Simulation summary

Calculations on CaF₃Na (No. 194) with DFT-HSE06 yield a formation energy per atom of -3.38 eV/atom.